Compound, Space group, Case, Method, Remark, Result
TiSTe, R-3m, "sheet, 2 layers", r²SCAN+D3(BJ), -, cleaving energy 0.43 J m-2
SnSr2O4, Cmce, "Pb_Sr center, site fraction 1/8", LDA, doubtful: it includes the strain energy of another functional's geometry, substitution energy E_sub 4.13 eV
Ta8Mo, I4/mmm, -, EAM (force field), -, elastic stiffness constant C44 87.31 GPa; VRH Poisson's ratio 0.340; polycrystalline longitudinal sound velocity 4.263 km s⁻¹; polycrystalline shear wave velocity 2.101 km s⁻¹; Debye temperature from elastic constants 269.5 K
SrHfPd2, P4/mmm, "neutral Sr-on-Pd antisite, 32-atom cell, from the pure elements", PET-OMAD-S (machine-learned potential), -, energy of formation 3.42 eV
Sc2N, I41/amd, -, GGA-PBEsol, -, mean atomic volume 15.6 Å³ per atom
hexagonal LuH3, -, "Hf_Lu center, site fraction 1/6", BEEF-vdW, -, substitution energy E_sub 1.26 eV
BaNiO3, P63mc, -, r²SCAN, doubtful, formation energy per atom -1.98 eV per atom
Sr2CuP2O8, C2/m, "As substituting for P, 1 in 4", r²SCAN, not the ground state, M_tot per cell 2 μ_B; maximum site-projected spin moment 0.698 μ_B
BaLa2Cu, P-3m1, -, PET-OMat-S (machine-learned potential), -, mean atomic volume 39.3 Å³ per atom
Au2AgZn, R-3m, "(11-20) surface, 13.1 Å film", GGA-PBEsol, -, vacuum work function 4.59 eV
LaRh2Si2N, I4/mmm, "(100) surface, 4.0 Å film", SOGGA, -, calculated electronic band gap 0.00 eV
Au6GeBi2, P-3m1, "(0001) face, d_slab = 17.4 Å", HSE03, -, electronic density of states near the Fermi level (within about 0.2 eV) 0.310 states/eV per atom
SnHgSe, P3m1, "(11-20) face, d_slab = 8.3 Å", GGA-PBEsol, -, ionization potential (IP) 4.61 eV
TiV2Mo, F-43m, "(110) surface, 8.6 Å film", mBEEF, -, calculated electronic band gap 0.00 eV
CoTiP, Pnma, -, r²SCAN+rVV10, -, mean atomic volume 11.9 Å³ per atom
AlIn2ScO6, R3, "Al_In[0] center (site 2 of 2), 40-atom supercell, elemental reference states", r²SCAN, -, energy of formation -3.14 eV
Ba3Ge4, Immm, "(0 1 0) face, d_slab = 7.5 Å", HSE, doubtful: it includes the strain energy of another functional's geometry, specific surface energy 0.77 J m-2
AuBiAs, P213, "(001) surface, 6.6 Å film", BEEF-vdW, -, electron affinity 4.57 eV
HgCd7S6Se2, P3m1, "Br_Se center (next to 4 Cd), site fraction 1/6", HSE, -, calculated energy gap between occupied and unoccupied states 0.000 eV
Pd4La2Ge3As, P4mm, "V_La[0] center (next to 4 As, 4 Ge and 8 Pd), supercell size: 30 atoms", r²SCAN+SOC, -, electronic density of states near the Fermi level (within about 0.4 eV) 0.541 states/eV per atom
CrV8, I4/mmm, "(1 0 1) face, d_slab = 5.6 Å", HISS, doubtful: it includes the strain energy of another functional's geometry, specific surface energy 2.84 J m-2
TiZrHf2AsS7, P1, dopants on mutually distant sites, r²SCAN+D3(BJ), -, cell length a 7.193 Å; lattice parameter b 7.193 Å; cell length c 12.04 Å; minimum distance between the two arsenic atoms 4.834 Å
TiRb2Cl4Br2, I4/mmm, "(1 0 0) face, d_slab = 7.1 Å", HSE, -, calculated electronic band gap 3.31 eV
CdCu2GeS3Se, Cm, "(0 1 0) face, d_slab = 11.7 Å", GGA-PBEsol, -, ionization potential (IP) 5.51 eV